Simulation summary

| compound | symmetry | method | remark | ΔEf [eV per atom] |
|---|---|---|---|---|
| HfPdSi | Pnma | DFT (r2SCAN) | - | -1.0 |
| CaFe6Ni3As5 | P63/mmc | DFT-PBE | - | -0.2 |
| ZrSn2S4Se2 | C2/m | DFT (LDA) | doubtful: it includes the strain energy of another functional's geometry | -0.8 |
| SSe5Sn2V | Cm | MS-PBEl | doubtful: it includes the strain energy of another functional's geometry | -0.4 |
| V2Co3Pd | C2 | SOGGA11 | - | -0.1 |
| CdMgO6Sn2 | R3 | vdW-DF-C09 | doubtful: it includes the strain energy of another functional's geometry | -1.9 |
| Ga2InO9V3 | P2_1 | PBE+U | - | -2.2 |
| Co3MnY2 | R-3m | MS2 | doubtful | -0.1 |
| CrCu5 | Cmmm | PET-OMat-S (machine-learned potential) | - | 0.2 |
| La2Pt3RhSi4 | P-4m2 | BEEF-vdW | doubtful: it includes the strain energy of another functional's geometry | -1.1 |
| Au2HgSeSiTe3 | P1 | PET-OMAD-S (machine-learned potential) | - | 0.0 |
| 1T-NbSe2 | - | r2SCAN+D3(BJ) | - | -1.0 |
| IrO4W | I4_1md | DFT (r2SCAN) | - | -1.5 |
| Sc2SnTe | I-42d | DFT (r2SCAN) | - | -0.5 |
| CoH6Rb3 | Fm-3m | MACE-MPA-0 (machine-learned potential) | - | -0.2 |
| O6Pd2Ti | P-31m | MS2 | - | -1.4 |
| La2Mg2Pt3 | R-3m | OFR2 | doubtful: it includes the strain energy of another functional's geometry | -0.9 |
| W2RuPt2Si4 | P3m1 | OFR2 | - | -0.1 |
| Au2CuIn | I4/mmm | SevenNet-l3i5 (machine-learned potential) | - | -0.1 |
| CsMg2Sn2As3 | Pmmm | DFT (r2SCAN) | - | -0.4 |
| CW2Zn | R-3m | PET-OMAD-S (machine-learned potential) | - | 0.2 |
| CeIrSn3 | I4mm | MS1 | doubtful: it includes the strain energy of another functional's geometry | -0.6 |
| AgRh7 | Fm-3m | r2SCAN+D3(BJ)-ATM+SOC | - | 0.2 |
| C4Cr2HfTa | R-3m | DFT-PBEsol | - | -0.3 |